{"compound": "fully oxygen-covered TiN(111), with the O adatoms extending the N sublattice and a third of them carrying H", "system": "C atom (bonded to H and 2 C) of intact adsorbed hexafluoroacetylacetone (enol), at a coverage of 1.08/nm²", "method": "r2SCAN ΔSCF on r2SCAN+rVV10 geometries", "remark": "its lab check passed, but had no case like this; an idealized termination; a bond of the surface opens", "core-level C 1s binding energy (from the Fermi level, calibrated to one measured line) [eV]": 284.82}
{"compound": "the reaction Mo((CH3)3CN)2Cl2* + B* → Mo((CH3)3CN)2Cl* + BCl* on Mo(110)", "method": "rev-vdW-DF2", "remark": "this method puts whole depositions too far uphill", "reaction energy (each species adsorbed separately) [eV]": 0.55}
{"compound": "elementary step SiH3I* → SiH2I* + H* on the Si-terminated (210) surface of TiSi (cell with b < c < a)", "method": "rev-vdW-DF2", "remark": "this method missed its lab check; it probably has a faster way to split", "activation barrier from the adsorbed reactant [eV]": 0.18, "energy of the transition state relative to the gas-phase reactant [eV]": -1.61}
{"compound": "wurtzite AlN with 8.33% Zn and 8.33% Ti on the cation sublattice", "system": "(0001)-oriented film at 0% biaxial strain, single Al40Zn4Ti4N48 special quasirandom structure", "method": "LDA", "remark": "not checked against measurements", "lattice constant a [Å]": 3.119, "lattice constant c [Å]": 4.951}
{"compound": "bare CoSi2(111), ending in a Si-Co-Si trilayer", "system": "surface Si atom (bonded to 3 Co, and to N of the adsorbate; 0.1 Å above the adsorbate-free surface's top heavy atom) beside reacted SiH2(NEt2)2 (split into C8H21N2Si (on Co and Si) and H (on Co)), coverage 0.91 per nm²", "method": "r2SCAN on r2SCAN+rVV10 geometries", "remark": "other products may be lower", "Bader charge of Si (ground state) [e]": 0.90, "Bader charge of Si (with the core hole, counting its charge) [e]": 0.01}
{"compound": "CHCHCHCCH on Ru(10-11)", "method": "rev-vdW-DF2", "remark": "this method missed its lab check", "formation energy (against CH4(g) and H2(g)) [eV]": 3.49}
{"compound": "perovskite-phase CaTiO3 with 1 aluminum substituted for titanium and 1 hydrogen interstitial for every 8 formula units", "system": "most favorable arrangement found, cell and ions relaxed, space group P1, referred to pseudo-cubic axes a ≤ b ≤ c", "method": "LDA", "remark": "not checked against measurements; the cell is polar, so this may be a frozen ferroelectric's response; includes local shifts around the defects", "ionic polarization from formal charges [μC/cm²]": 4.9}
{"compound": "gas-phase oxidative addition Rh(MeCp) + HCl → RhH(MeCp)Cl", "method": "CCSD(T)//ωB97X-D3(BJ)", "remark": "the same calculation in ωB97M-V missed its lab check on transition metals' reaction enthalpies", "reaction enthalpy at 298 K [kJ/mol]": -221.5}
{"compound": "amorphous oxide with a metal composition of In:Ga:Zn = 1:4:1", "system": "O atom (bonded to 1 In and 2 Ga; 3.65 Å from the defect) at interstitial H (charge +1; as a hydroxyl; nearest metals Ga at 2.5 Å, In at 2.7 Å, Ga at 2.8 Å, In at 3.1 Å and Ga at 3.2 Å)", "method": "r²SCAN", "remark": "such values missed their lab check; a learned potential made the glass", "quadrupole coupling C_Q of ¹⁷O [MHz]": 2.51, "field-gradient asymmetry η": 0.86}
{"compound": "Mn impurity in a Σ5(001) twist boundary of FCC Rh", "system": "Rh-site substitution, solute areal density 1.38 nm⁻²", "method": "LDA + Landauer transport", "remark": "the same calculation in r2SCAN missed its lab check on pure metals' clean boundaries; what a magnetic solute adds depends strongly on the functional; may not be converged", "specific resistance of one spin channel alone (spin up) [fΩ m²]": 0.881, "specific resistance of one spin channel alone (spin down) [fΩ m²]": 0.934}
{"compound": "(100)-oriented 180° domain boundary in polar orthorhombic ZrO2, space group Pca2_1", "system": "tetragonal pattern preserved, polar layers shifted by one half of the cell, strained -2% biaxially across the polar axis", "method": "r2SCAN+rVV10", "remark": "not checked against measurements", "calculated band gap (of a single domain, on the supercell's k-mesh) [eV]": 4.37, "calculated band gap (with the walls, on the supercell's k-mesh) [eV]": 4.34, "valence band edge relative to a single domain's [eV]": 0.04, "conduction band edge relative to a single domain's [eV]": 0.01}
{"compound": "bare Mo(110) versus amorphous TiO2 with 4.1 OH per nm²", "system": "initial uptake of MoO2Cl2 after the inhibitor butanal (100 Pa; a full layer wherever it stays), precursor at 10 Pa", "method": "transition-state theory on optB88-vdW//r2SCAN+rVV10 (no better than guessing on published processes)", "remark": "r2SCAN+rVV10 missed its lab check on sticking probabilities; first steps on ideal surfaces, not a film's selectivity; one patch of a glass that a learned potential made; the limits are for a further step that takes 1 s or no time; this approach missed its lab check on selectivity; uptake on Mo(110) is rough; uptake on TiO2 is rough", "lower limit of log10 of the uptake rate on Mo(110) over that on TiO2 (550 °C)": -10.9, "upper limit of log10 of the uptake rate on Mo(110) over that on TiO2 (550 °C)": -8.7}
{"compound": "amorphous HfO2 with 6.7×10¹⁴ OH/cm²", "system": "reaction [C5H13O2Si]* + Ru(tmm)(CO)3 → [C5H13O2Si]Ru(tmm)(CO)2* + CO (Ru(tmm)(CO)3 = tricarbonyl(trimethylenemethane)ruthenium) at a full inhibitor layer of trimethoxy(propyl)silane (bound by Si(nPr)(OMe)3 + H* → SiC5H13O2* + CH4O; 2.5 per nm²), less one molecule per cell,, surface cell area 1.19 nm², p = 10 Pa", "method": "transition-state theory on ωB97M-V//r2SCAN+rVV10", "remark": "not checked against measurements; an unconfirmed saddle; one patch of a glass that a learned potential made; with estimated vibrations", "log10 of the rate constant of the reaction from the adsorbed state in s⁻¹ (250 °C)": -3.4}
{"compound": "Ni(EtCp)2 adsorbed on Si-terminated NiSi2(111)", "method": "RPBE//rev-vdW-DF2", "remark": "the same calculation in rev-vdW-DF2 missed its lab check", "adsorption energy (negative if bound) [eV]": -0.11, "formation energy (against Ni(s), CH4(g) and H2(g)) [eV]": 16.89}
{"compound": "bare Cu(111)", "system": "surface Cu atom (bonded to 9 Cu, and to Cl of the adsorbate; level with the adsorbate-free surface's top heavy atom; one of 3 alike) beside adsorbed atomic Cl, coverage 1.14 per nm²", "method": "RPBE ΔSCF on r2SCAN+rVV10 geometries", "core-level Cu 2p3/2 binding energy (from the Fermi level, calibrated to one measured line) [eV]": 932.57, "core-level Cu 2p3/2 binding-energy shift (relative to the substrate's own line) [eV]": -0.24}
{"compound": "free pair of neutral zinc and iodine atoms", "system": "lowest electronic state found, relative to the separated-atom limit", "method": "scalar-relativistic LDA", "remark": "not checked against measurements", "interaction energy (0.7 Å apart) [eV]": 746.1, "interaction energy (0.8 Å apart) [eV]": 452.0, "interaction energy (0.9 Å apart) [eV]": 273.8, "interaction energy (1 Å apart) [eV]": 167.6, "interaction energy (1.1 Å apart) [eV]": 104.7, "interaction energy (1.2 Å apart) [eV]": 66.61}
{"compound": "decomposition of the HBr adsorbate to Br and H adatoms on aluminum-terminated Al3Ti(110)", "method": "harmonic transition-state theory on optB88-vdW//rev-vdW-DF2", "remark": "the same calculation in rev-vdW-DF2 missed its lab check on barriers", "log10 of the forward rate constant in s⁻¹ (200 °C)": 12.0, "log10 of the forward rate constant in s⁻¹ (300 °C)": 12.0, "log10 of the forward rate constant in s⁻¹ (400 °C)": 12.0, "log10 of the backward rate constant in s⁻¹ (300 °C, per site at unit coverages)": 0.6, "log10 of the reaction probability per collision from the gas (300 °C)": -0.2}
{"compound": "amorphous InGaZnO4 of low density (5.53 g/cm³)", "system": "O atom (bonded to 1 Ga and 2 Zn; 3.10 Å from the defect) at interstitial H (charge +1; as a hydroxyl; nearest metals Ga at 2.4 Å, In at 2.7 Å, Ga at 2.8 Å, Zn at 2.9 Å and In at 3.5 Å)", "method": "r²SCAN", "remark": "such values missed their lab check; a learned potential made the glass", "quadrupole coupling C_Q of ¹⁷O [MHz]": 5.02, "field-gradient asymmetry η": 0.41}
{"compound": "free pair of neutral aluminum and bismuth atoms", "system": "lowest electronic state found, relative to the separated-atom limit", "method": "scalar-relativistic MP2", "remark": "not checked against measurements; lacks spin-orbit coupling, which matters here", "interaction energy (1 Å apart) [eV]": 137.8, "interaction energy (1.1 Å apart) [eV]": 89.18, "interaction energy (1.2 Å apart) [eV]": 58.84, "interaction energy (1.3 Å apart) [eV]": 39.30, "interaction energy (1.4 Å apart) [eV]": 26.31, "interaction energy (1.5 Å apart) [eV]": 17.44}
{"compound": "antiparallel bilayer SnSe2 halfway between the AbC AcB and AbC BaC stackings", "system": "4 GPa out-of-plane compression, bottom-to-top site notation, anions capitalized", "method": "rev-vdW-DF2", "remark": "not checked against measurements; sensitive to the choice of valence shells", "energy (enthalpy) relative to AbC AcB stacking [meV per unit cell]": 70.28, "interlayer spacing between the facing atomic planes [Å]": 2.564}
{"compound": "gas-phase dissociation MoCl3(NMe2) → MoCl3 + NMe2", "method": "PBE0-D3(BJ)//ωB97X-D3(BJ)", "remark": "not checked against measurements", "bond dissociation energy at 0 K [eV]": 2.80}
{"compound": "H3O⁺-mediated Si–Ge bond hydrolysis in Si(GeH3)(OH)2–GeH3 (SiGe cluster model) in aqueous solution", "system": "microsolvated by 3 extra waters, 1 mol/L etchant, associative route, not the most favorable path found", "method": "ωB97M-V/SMD//B3LYP-D4", "remark": "this method missed its lab check; a structure keeps a stray imaginary mode; probably too high, as the hydronium must stay beside the bond; ωB97M-V's barriers for Ge and SiGe are far above those from measured etch rates", "Gibbs energy barrier at 25 °C (largest rise from the reactants or any minimum reached first) [kJ/mol]": 132.7}
{"compound": "single Au atom on free-standing 1H-MoS2 monolayer with a double O_S substitution at one S column", "method": "HSE06+rVV10 on r2SCAN+rVV10 geometries", "remark": "not checked against measurements", "barrier to pass through the sheet from where it lands [eV]": 4.95}
{"compound": "alpha-alumina", "space_group": "R-3c, no. 167", "system": "phosphorus-on-aluminum substitution (PAl), net spin moment: 0 μB for charge +2, 1 μB for charge +1", "method": "DD-r2SCAN", "remark": "one charge is never the lowest (negative U); such values missed their lab check", "relaxation energy (charge +2, from the geometry of charge +1) [eV]": 3.05, "Huang Rhys factor (charge +2, from the geometry of charge +1)": 48, "effective phonon energy (charge +2, along the +2/+1 configuration coordinate) [meV]": 60, "relaxation energy (charge +1, from the geometry of charge +2) [eV]": 3.26, "Huang Rhys factor (charge +1, from the geometry of charge +2)": 70, "effective phonon energy (charge +1, along the +2/+1 configuration coordinate) [meV]": 43}
{"compound": "amorphous oxide with a metal composition of In:Ga:Zn = 4:2:3", "system": "In atom (neighbours O at 2.11, 2.13, 2.14 and 2.22 Å; nearest metal Ga at 3.14 Å; 1.69 Å from the defect) with the most spin in its sphere at an O vacancy holding one H (charge 0; as H on metal; the missing O was bonded to 1 In, 1 Ga and 2 Zn; nearest metals In at 1.7 Å, In at 2.2 Å, In at 2.3 Å, Zn at 2.9 Å and Ga at 3.4 Å)", "method": "r²SCAN", "remark": "not checked against measurements; a learned potential made the glass; this method's Ga and In couplings were 30 to 70% too small in two measured radicals; the isotropic part lacks core polarization; this form is never the stable one in HSE06", "isotropic ¹¹⁵In hyperfine coupling [MHz]": 2253, "principal ¹¹⁵In hyperfine value (smallest in size) [MHz]": 2171, "principal ¹¹⁵In hyperfine value (middle in size) [MHz]": 2174, "principal ¹¹⁵In hyperfine value (largest in size) [MHz]": 2415}
{"compound": "amorphous SiO2 with 4.1 OH per nm²", "system": "reaction [C5H13O2Si]* + Ru(dmbd)(CO)3 → [C5H13O2Si]Ru(dmbd)(CO)2* + CO (Ru(dmbd)(CO)3 = tricarbonyl(2,3-dimethylbutadiene)ruthenium) at a full inhibitor layer of trimethoxy(propyl)silane (bound by Si(nPr)(OMe)3 + H* → SiC5H13O2* + CH4O; 2.8 per nm²), less one molecule per cell,, 1.45 nm² cell", "method": "ωB97M-V//r2SCAN+rVV10", "remark": "not checked against measurements; an unconfirmed saddle; one patch of a glass that a learned potential made; the slab has a lower form", "transition-state energy (relative to the separated reactants) [eV]": 1.01, "activation barrier (from the adsorbed state) [eV]": 1.93}
{"compound": "gas-phase dissociative ionization e⁻ + SnCl4(thf) → SnCl3(thf)⁺ + Cl + 2 e⁻", "system": "thf: tetrahydrofuran", "method": "PBE0-D3(BJ)//ωB97X-D3(BJ)", "remark": "not checked against measurements", "thermochemical threshold energy at 0 K [eV]": 10.14}
{"compound": "B_Si at the CoSi2(111) (Si-terminated)/TaN(0001) (WC-type, N-terminated) coincidence interface", "system": "substituting for Si 1.0 Å from the interface plane, one solute atom per 0.86 nm², matched at 7:12 surface cells, rotated by 10.9°, TaN strained by -2.2% and -2.2%", "method": "r²SCAN", "remark": "not checked against measurements; an idealized interface, with no sites tried inside the TaN; a lower structure may exist; the clean interface may be only metastable", "segregation energy from a substitutional site in bulk CoSi2 (negative if bound) [eV]": -0.95}
{"compound": "rutile magnesium fluoride", "space_group": "P4_2/mnm, no. 136", "system": "interstitial zinc atom (Zn_i)", "method": "HSE06", "remark": "a further charge may be stable; a lower state may be missing; this method missed its lab check", "lowest stable charge [e]": 0.00}
{"compound": "β-silicon nitride", "system": "aluminum–silicon complex (AlSi–SiN), charge +2, on the N site with 3 Si at 1.73 Å, atom: Si with 2 N at 1.92 to 1.98 Å and 2 Si at 2.25 to 2.33 Å, part of the defect", "method": "PBEsol ΔSCF on r2SCAN geometries", "remark": "such values missed their lab check; the frozen core may make Si's shifts 10 to 20% too large", "core-level Si 2p binding-energy shift (relative to the perfect crystal) [eV]": 0.29}
{"compound": "3C-silicon carbide", "system": "niobium-on-carbon substitution (NbC)", "method": "DD-RSH-CAM", "remark": "a less sure level; a charge may not be stable", "emission width at 300 K (electron capture at charge +2) [eV]": 0.41}
{"compound": "reaction [TaF2(OH)4]⁻(aq) ⇌ [TaOF2(OH)3]²⁻(aq) + H⁺(aq)", "method": "ωB97M-V/SMD//B3LYP-D4 with 12 explicit outer waters", "remark": "this method missed its lab check; the method's mean absolute error on like measurements is 1.6 log units", "pKa at 25 °C": 6.2, "standard Gibbs energy of reaction at 25 °C [kJ/mol]": 35.4}